DFT results

Crystal	Space group	Case	Functional	Remark	Result	observed
SrCaHfTiO6	F-43m	on the lattice of SrCaHfZrO6	PBEsol	doubtful	hole conductivity effective mass (directional harmonic mean) 1.258 m_e	-
cubic cesium calcium hydride	Pm-3m	biaxial ε_∥ = +1%, (111) plane	PBEsol	-	hole conductivity effective mass (directional harmonic mean) 0.729 m_e	-
cubic K3ScF6	Fm-3m	in the K3FeF6 lattice	PBEsol	doubtful	hole conductivity effective mass (directional harmonic mean) 4.919 m_e	-
tetragonal Ge3HfTi2O9	P4mm	-	r2SCAN	-	hole conductivity effective mass (directional harmonic mean) 0.803 m_e	-
monoclinic SnGe3Se3Te	Pm	-	PBE	-	hole conductivity effective mass (directional harmonic mean) 0.242 m_e	-
trigonal Zn2SeTe	P3m1	-3.6% uniaxial strain parallel to [0001]	GLLB-SC	-	hole conductivity effective mass (directional harmonic mean) 0.301 m_e	-
orthorhombic CdZnGe4O10	Amm2	biaxial ε_∥ = -2.4%, (001) plane	r2SCAN	doubtful	hole conductivity effective mass (directional harmonic mean) 1.278 m_e	-
rhombohedral Hf2ZrGe2O10	R3m	-	vdW-DF	-	hole conductivity effective mass (directional harmonic mean) 1.604 m_e	-
tetragonal Sc2GaN3	I4/mmm	-	r2SCAN	-	hole conductivity effective mass (directional harmonic mean) 0.367 m_e; modulus of rigidity (Hill average) 146.5 GPa; polycrystalline Young's modulus (Hill) 356.4 GPa; C11 421.1 GPa; C12 59.20 GPa	-
tetragonal Ag2AlGaSe4	I-4	-	PBEsol	-	hole conductivity effective mass (directional harmonic mean) 0.203 m_e	-
SnSb2Te4	-	sheet	revPBE+D3	doubtful	hole conductivity effective mass (directional harmonic mean) 0.169 m_e	-
K3NaTe2O6	P-3	-1.2% biaxial strain in the (0001) plane	PBEsol	-	hole conductivity effective mass (directional harmonic mean) 1.965 m_e; E_strain 1.569 meV/atom; ⟨σ_∥⟩ (tension positive) -1.043 GPa	-
rhombohedral BiAl3O6	R3	-	LDA	-	hole conductivity effective mass (directional harmonic mean) 1.609 m_e; modulus of rigidity (Hill average) 101.4 GPa; polycrystalline Young's modulus (Hill) 258.4 GPa; C11 368.6 GPa; C12 146.2 GPa	-
HfTi2VO8	Pm	-	r²SCAN+D3(BJ)-ATM	doubtful	hole conductivity effective mass (directional harmonic mean) 3.213 m_e	-
trigonal GaAlN2	P3m1	biaxial ε_∥ = -0.5%, (0001) plane	r2SCAN	-	hole conductivity effective mass (directional harmonic mean) 0.648 m_e	-
tetragonal titanium dioxide	P42/nmc	-	AM05	doubtful	hole conductivity effective mass (directional harmonic mean) 1.561 m_e	TiO2 (anatase, I41/amd): hole mass 0.8 m_e
natisite-type Li2TiGeO5	-	under 10 GPa	LDA	-	hole conductivity effective mass (directional harmonic mean) 1.353 m_e	-
monoclinic SnPbSi2O8	Pm	-	PBEsol	-	hole conductivity effective mass (directional harmonic mean) 2.757 m_e	-
trigonal BaSrPbSnO6	P3m1	-	PBE+U	-	hole conductivity effective mass (directional harmonic mean) 2.342 m_e	-
orthorhombic CaSnTi2O6	Pmm2	-	PBEsol	-	hole conductivity effective mass (directional harmonic mean) 1.184 m_e	-
orthorhombic silicon diselenide	-	biaxial ε_∥ = -0.75%, (001) plane	r²SCAN+D3(BJ)	-	hole conductivity effective mass (directional harmonic mean) 1.250 m_e; E_strain 0.326 meV/atom; ⟨σ_∥⟩ (tension positive) -0.196 GPa	-
tetragonal Ga2Al2PAs3	P-4m2	-	r2SCAN	-	hole conductivity effective mass (directional harmonic mean) 0.236 m_e	-
monoclinic Cu2PbO2	C2/c	strained +1.12% in shear between [001] and [010]	r2SCAN	doubtful	hole conductivity effective mass (directional harmonic mean) 1.794 m_e	-
InY3Al2N6	P3m1	-	SCAN	-	hole conductivity effective mass (directional harmonic mean) 0.518 m_e	-